Computed values

## Cr5Mn, slab model of the (100) surface, about 13 Å thick ({100} on the underlying cubic axes), with Fe for the outermost Cr
PBEsol results
remark: doubtful
total magnetic moment per atom: 0.54 μ_B/atom

## Mo3Cr4 (110) surface (I4/mmm, no. 139), 4.2 Å film
PBEsol results
vacuum work function: 4.64 eV